PBEsol gives Mg2AgInSe4 in I-42m ((100) plane strained biaxially by +1.5%) (remark: doubtful) a static dielectric constant of 9.
r2SCAN predicts that MgZrIrIn in F-43m (uniaxial strain ε = -1.5% along [110]) has a static dielectric constant of 35.
PBEsol predicts that Ba2BiTaO6 in C2/m has a static dielectric constant of 79.
r2SCAN gives Cd2Zn3S3Se2 in Imm2 ((010) plane strained biaxially by +2%) a static dielectric constant of 10.